Crystal, Case, Theory, Remark, Result
gaseous IrClBr3, name: tribromochloroiridium, G0W0@ωB97X-D3(BJ)//ωB97X-D3(BJ), not checked against measurements; a ground state's spin is unsure, "binding energy of occupied level 7 counted down from the HOMO, degenerate levels counted once 12.1 eV; binding energy of occupied level 8 counted down from the HOMO, degenerate levels counted once 12.2 eV; binding energy of occupied level 9 counted down from the HOMO, degenerate levels counted once 12.5 eV; binding energy of occupied level 10 counted down from the HOMO, degenerate levels counted once 13.2 eV; binding energy of occupied level 11 counted down from the HOMO, degenerate levels counted once 13.6 eV; binding energy of occupied level 12 counted down from the HOMO, degenerate levels counted once 13.7 eV"
gaseous XeF, name: xenon monofluoride, G0W0@ωB97X-D3(BJ)//ωB97X-D3(BJ), not checked against measurements, "binding energy of occupied level 7 counted down from the HOMO, degenerate levels counted once 16.6 eV; binding energy of occupied level 8 counted down from the HOMO, degenerate levels counted once 25.1 eV; binding energy of occupied level 9 counted down from the HOMO, degenerate levels counted once 33.9 eV; binding energy of occupied level 10 counted down from the HOMO, degenerate levels counted once 35.9 eV"